* O_i near the a-HfO2/a-Al2O3 interface, charge-dependent bonding (+2: 2 Al + 1 Hf, -2: 3 Al), 1.7 Å within a-Al2O3 from interface 1: HSE06 (remark: one site in one model; the defect moves or rebonds away from this site; its depth differs with its charge; this method missed its lab check) transition level above valence band of amorphous HfO2 (+1/0) 1.12 eV, transition level below conduction band of amorphous HfO2 (+1/0) 4.44 eV, transition level above valence band of amorphous Al2O3 (+1/0) 1.20 eV, transition level below conduction band of amorphous Al2O3 (+1/0) 4.23 eV
* V_O–Al complex (2 Al in place of 2 Hf adjacent to the vacancy) near the HfO2/SiO2 interface (both amorphous), a-HfO2 side of interface 1, d = 1.2 Å: HISS (remark: one site in one model; the glass itself may hold the carrier; a nearby site is lower; a lower state of another sort isn't counted; includes a wider rearrangement of the stack; involves a charge at which the stack's own anions bond to each other; the same calculation in HSE06 missed its lab check) transition level above valence band of amorphous HfO2 (+2/0) 0.84 eV